Calculated properties

Rh(PF$_3$)$_2$(ads) on Rh(211)
functional: rev-vdW-DF2
remark: this method missed its lab check; some starts fell apart, so it may be short-lived
formation energy relative to Rh(s), HF(g), PH$_3$(g) and H$_2$(g): -5.91 eV

CH$_3$C(C)CO(ads) on Ru(0001)
functional: rev-vdW-DF2
remark: this method missed its lab check
formation energy E$_f$ with respect to gaseous CH$_4$, H$_2$O and H$_2$: 3.42 eV

H adatom on Mo(110) precovered with 6.2 Br atoms per nm², 1.12 nm² cell
functional: r2SCAN+rVV10//rev-vdW-DF2
remark: the same calculation in rev-vdW-DF2 missed its lab check on clean surfaces
formation energy referenced to gas-phase H$_2$: -0.76 eV
ΔE$_{ads}$ relative to the clean surface (positive = weaker adsorption): 0.05 eV

interstitial O in a-InGaZnO$_4$ cooled at a rate of 3 K ps⁻¹, at a site where it rests at charge 0 as a peroxide ion, with O bonded to Ga at 1.98 Å, In at 2.39 Å, In at 2.48 Å, and O bonded to Zn at 2.09 Å, Zn at 2.12 Å, Ga at 2.13 Å, Fermi level at the conduction band minimum, against ½O2
functional: DD-PBE0
remark: a learned potential made the glass; not checked against measurements, and a related check on crystals missed; a single hole may be bound too weakly; one site in one model
formation energy at charge -1: 0.20 eV